Calculated properties

Task: estimate the SevenNet-l3i5 (machine-learned potential) result for wurtzite InP (space group P63mc).
Answer: shear modulus (Hill average) 35.39 GPa, Young's modulus (Hill average) 88.80 GPa and energy relative to the R-3m structure -106.3 meV/atom
In experiments on InP (F-43m), the shear modulus is 34 GPa and the Young's modulus is 89 GPa.

Q: What does EAM (force field) give for TiMo2 (space group I4/mmm)?
A: The shear modulus (Hill average) is 96.14 GPa, the Young's modulus (Hill average) is 248.8 GPa, the elastic constant C11 is 329.6 GPa, the elastic constant C12 is 146.4 GPa, the elastic constant C13 is 144.0 GPa and the elastic constant C33 is 289.4 GPa.

Task: estimate the PET-OMat-S (machine-learned potential) result for L12 YPd$_3$.
Answer: shear modulus (Hill average) 48.01 GPa, Young's modulus (Hill average) 127.1 GPa, elastic constant C11 161.8 GPa, elastic constant C12 99.50 GPa, elastic constant C44 64.20 GPa and Poisson's ratio (Hill average) 0.324

Q: What does RPBE give for rutile germanium(IV) oxide (space group P4$_2$/mnm)?
A: The shear modulus (Hill average) is 120.5 GPa, the Young's modulus (Hill average) is 299.4 GPa, the elastic constant C11 is 244.6 GPa, the elastic constant C12 is 129.8 GPa and the elastic constant C13 is 145.8 GPa.
Experiment gives GeO2 (P42/mnm) a shear modulus of 150 GPa (tetragonal), a Young's modulus of 378 GPa (tetragonal), a C11 of 337.2 GPa (rutile structure, 298 K), a C12 of 188.2 GPa (rutile structure, 298 K) and a C13 of 187.4 GPa (rutile structure, 298 K).

Q: What does GGA-PBE give for lanthanum yttriate (space group P3m1)?
A: The shear modulus (Hill average) is 30.77 GPa, the Young's modulus (Hill average) is 85.08 GPa, the elastic constant C11 is 206.1 GPa, the elastic constant C12 is 131.1 GPa and the elastic constant C13 is 78.98 GPa.

Task: estimate the MACE-MPA-0 (machine-learned potential) result for TiTeO$_4$ (space group Cmmm).
Answer: shear modulus (Hill average) 60.48 GPa, Young's modulus (Hill average) 161.8 GPa, Poisson's ratio (Hill average) 0.338, longitudinal speed of sound in a polycrystal 6.844 km/s, transverse speed of sound in a polycrystal 3.386 km/s and elastic Debye temperature 486.8 K

Q: What does PET-OMat-S (machine-learned potential) give for Ta2Fe3Ga (space group P63/mmc)?
A: The shear modulus (Hill average) is 89.95 GPa, the Young's modulus (Hill average) is 233.5 GPa, the elastic constant C11 is 355.4 GPa, the elastic constant C12 is 131.8 GPa, the elastic constant C13 is 113.2 GPa and the elastic constant C33 is 314.1 GPa.

Task: estimate the PET-OMAD-S (machine-learned potential) result for Cd$_2$Mg$_3$S$_3$Se$_2$ (space group R3m).
Answer: shear modulus (Hill average) 15.01 GPa, Young's modulus (Hill average) 41.15 GPa, elastic constant C11 75.56 GPa, elastic constant C12 47.05 GPa, elastic constant C13 37.60 GPa and elastic constant C33 81.52 GPa

Task: estimate the PET-MAD-S 1.6 (machine-learned potential) result for LiPSe$_2$ (space group Cc).
Answer: shear modulus (Hill average) 15.24 GPa, Young's modulus (Hill average) 36.92 GPa, highest zone-centre vibration of the computed cell 399.0 cm⁻¹, Poisson's ratio (Hill average) 0.211, longitudinal speed of sound in a polycrystal 3.349 km/s and transverse speed of sound in a polycrystal 2.027 km/s

Q: What does rigid-ion Morse (force field) give for BaSrTiSnO$_6$ (space group F-43m)?
A: The shear modulus (Hill average) is 90.58 GPa, the Young's modulus (Hill average) is 228.6 GPa, the elastic constant C11 is 251.0 GPa, the elastic constant C12 is 114.3 GPa and the elastic constant C44 is 109.4 GPa.

Q: What does MACE-MPA-0 (machine-learned potential) give for 211 MAX phase Hf$_2$AlC?
A: The shear modulus (Hill average) is 94.75 GPa, the Young's modulus (Hill average) is 233.8 GPa, the elastic constant C11 is 267.2 GPa, the elastic constant C12 is 81.01 GPa, the elastic constant C13 is 86.74 GPa and the elastic constant C33 is 275.3 GPa.

Task: estimate the MACE-MPA-0 (machine-learned potential) result for MgVO$_3$ (space group Cmcm).
Answer: shear modulus (Hill average) 33.30 GPa, Young's modulus (Hill average) 90.09 GPa, Poisson's ratio (Hill average) 0.352, longitudinal speed of sound in a polycrystal 7.222 km/s, transverse speed of sound in a polycrystal 3.447 km/s and elastic Debye temperature 472.2 K

Task: estimate the SevenNet-l3i5 (machine-learned potential) result for Ga4PAs2Sb (space group R3m).
Answer: shear modulus (Hill average) 28.81 GPa, Young's modulus (Hill average) 74.59 GPa, elastic constant C11 103.7 GPa, elastic constant C12 43.15 GPa, elastic constant C13 36.56 GPa and elastic constant C33 104.5 GPa

Task: estimate the PET-OMat-S (machine-learned potential) result for ZrCoNiSi2 (space group I-4m2).
Answer: shear modulus (Hill average) 79.07 GPa, Young's modulus (Hill average) 204.9 GPa, elastic constant C11 244.8 GPa, elastic constant C12 105.8 GPa, elastic constant C13 137.8 GPa and elastic constant C33 258.1 GPa

Q: What does SevenNet-l3i5 (machine-learned potential) give for Cu$_2$YGaS$_4$ (space group I-4)?
A: The shear modulus (Hill average) is 13.00 GPa, the Young's modulus (Hill average) is 36.51 GPa, the elastic constant C11 is 72.79 GPa, the elastic constant C12 is 57.19 GPa, the elastic constant C13 is 58.24 GPa and the elastic constant C33 is 78.81 GPa.

Task: estimate the MACE-MPA-0 (machine-learned potential) result for ZnCuRh$_4$O$_8$ (space group F-43m).
Answer: shear modulus (Hill average) 40.78 GPa, Young's modulus (Hill average) 112.7 GPa, elastic constant C11 194.8 GPa, elastic constant C12 140.2 GPa and elastic constant C44 53.41 GPa